First-principles data

Na5VO5 (C2/c); PBE+U; E_form: -2.01 eV/atom
Zn2Sc (I4/mmm); LDA (remark: doubtful: it includes the strain energy of another functional's geometry); E_form: -0.28 eV/atom
Nb2Se5 (I4/mmm); PBE (remark: doubtful: it includes the strain energy of another functional's geometry); E_form: -0.29 eV/atom
ordered Mg0.5Zn0.5S (P3m1); revPBE; E_form: -1.05 eV/atom
InGa2P2As (Imm2); PBEsol; E_form: -0.30 eV/atom
Ru2Ir (C2/c); PET-OMat-S (machine-learned potential); E_form: -0.05 eV/atom
Ge2Ga2O5 (P-3m1); PBE (remark: doubtful: it includes the strain energy of another functional's geometry); E_form: -1.18 eV/atom
AuLiSb (P-43m); LDA; E_form: -0.23 eV/atom